Simulation summary

Task: estimate the r2SCAN meta-GGA result for CuHfPd (space group I4mm, tetragonal).
Answer: calculated VBM–CBM gap 0.00 eV

Q: What does HSE06 hybrid DFT give for GeO$_6$Si$_2$ (space group C2, monoclinic)?
A: The calculated VBM–CBM gap is 6.79 eV.

Q: What does r2SCAN meta-GGA give for Sr2ZnIn3 (space group Cm)?
A: The calculated VBM–CBM gap is 0.00 eV.

Q: What does G0W0 with spin-orbit coupling give for BCaInO$_4$ (space group Pnma, orthorhombic)?
A: The calculated VBM–CBM gap is 5.52 eV.

Task: estimate the TASK result for BaO$_5$Zr$_2$ (space group Cmcm, orthorhombic).
Answer: calculated VBM–CBM gap 5.04 eV

Task: estimate the HSE06 hybrid DFT result for Li$_2$O$_4$Te (space group P2$_1$/c, monoclinic).
Answer: calculated VBM–CBM gap 4.26 eV

Q: What does HSE06 hybrid DFT give for Cd$_4$S$_5$Zn (space group R3m, rhombohedral)?
A: The calculated VBM–CBM gap is 2.20 eV.

Q: What does r²SCAN+rVV10 give for Sc$_3$Si$_5$ (space group P-62m, hexagonal)?
A: The calculated VBM–CBM gap is 0.00 eV.